{"formula": "Al3NbO6", "sg": "P63/mmc", "xc": "DFT-r2SCAN", "volume [Å³ per atom]": 9.9}
{"formula": "ordered In0.125Ga0.875As", "sg": "F-43m", "xc": "DFT-HSE06", "theoretical band gap [eV]": 1.00}
{"formula": "SrMoSiO6", "sg": "P-1", "xc": "DFT-r2SCAN", "formation energy [eV per atom]": -2.81}
{"formula": "SrB2O3(OH)2", "sg": "P21", "xc": "r2SCAN+rVV10", "volume [Å³ per atom]": 8.7}
{"formula": "Hf2FeAl3", "sg": "Pmna", "xc": "DFT-r2SCAN", "theoretical band gap [eV]": 0.00}
{"formula": "Y2BiO5", "sg": "P-1", "xc": "r2SCAN+rVV10", "formation energy [eV per atom]": -2.91}
{"formula": "CuRuO4", "sg": "Cmcm", "xc": "r2SCAN+rVV10", "largest atomic moment [μB]": 0.94, "magnetisation [T]": 0.00, "size of the spin polarisation at Fermi level [%]": 0.00, "lead of parallel spins over the best other order [meV per magnetic atom]": -37.5}
{"formula": "Mn4Rh2IrGa", "sg": "I-4m2", "xc": "DFT-r2SCAN", "density [g/cm³]": 10.25, "energy above competing phases [meV/atom]": 138, "cohesive energy [eV/atom]": 4.60, "states at Fermi level [per eV per atom]": 0.44}